Calculated properties

Within GGA-PBE, Al substituting for Zn in rhombohedral ZnGePAs (#160) (25% Al) is found to have an a of 4.033 Å, a unit-cell edge length c of 19.18 Å, a ⟨d⟩ from the doped site to its 4 NNs of 2.446 Å and a per-atom volume change ΔV/V$_0$ of 1.077 %.
Within WC, the (11$\bar{2}$0) surface plane of trigonal ordered Sc$_{0.5}$Al$_{0.5}$N (#156) (10.0 Å film) is found to have a conduction band minimum below the vacuum level of 2.05 eV.
Within WC, the (111) surface plane of fcc Ru (10.9 Å film) (remark: doubtful: it includes the strain energy of another functional's geometry) is found to have an E$_{surf}$ of 2.68 J m-2.
CaWO4 (I41/amd) was studied in GGA-PBE, where its direction-averaged optical dielectric constant equals 3.212. In the lab, CaWO4 (scheelite, I41/a) shows an electronic permittivity of 3.65 (in the basal plane).
Within rigid-ion Morse (force field), rhombohedral Sc$_4$ZrTi$_2$O$_{12}$ (#148) is found to have an incompressibility of 219 GPa.
monoclinic HfTa$_3$O$_8$ (#12) was studied in GGA-PBEsol, where its density equals 9.889 g/cc, its avg. NN distance r$_{NN}$ equals 2.027 Å, its a equals 9.802 Å, its lattice parameter b equals 5.972 Å, its unit-cell edge length c equals 4.873 Å and its interaxial angle β in the conventional cell equals 90.58 deg.
Within HSE06@PBE, a neutral missing Se atom (4-fold site) in a sheet of Bi$_2$OSe$_2$ (20-atom cell) (remark: doubtful) is found to have a conduction band minimum below the vacuum level of 4.32 eV.
A neutral missing As atom in CuPt-ordered GaP$_{0.5}$As$_{0.5}$ (28-atom cell) was studied in GGA-PBE, where its mean outward displacement of first-shell atoms from the defect site equals -0.319 Å and its maximum atomic displacement in the host lattice equals 0.338 Å.
The (110) surface plane of tetragonal NiZn (7.5 Å film) was studied in LDA (remark: doubtful: it includes the strain energy of another functional's geometry), where its E$_{surf}$ equals 2.52 J m-2.
A neutral missing Si atom (next to 1 Mo, 5 Si and 4 W) in monoclinic W$_2$MoGeSi$_5$ (#8) (27-atom cell) was studied in GGA-PBEsol, where its average DOS within approximately ±0.4 eV of the Fermi level equals 0.363 states/eV per atom.
rhombohedral ordered In$_{0.6}$Ga$_{0.4}$P$_{0.4}$As$_{0.6}$ (#160) was studied in SevenNet-l3i5 (machine-learned potential), where its incompressibility equals 56 GPa.
cubic ordered InSb$_{0.25}$P$_{0.75}$ (#215) was studied in GGA-PBE, where its volume per atom equals 28.8 A^3/atom.